* BiSb (Pm-3m): GGA-PBEsol (remark: doubtful) DOS near EF (about ±0.4 eV) 0.617 states/eV per atom, mixing energy relative to Sb and Bi in the Im-3m structure -1.703 meV per atom
* B2 AlNi (Pm-3m): GGA-PBE DOS near EF (about ±0.4 eV) 0.438 states/eV per atom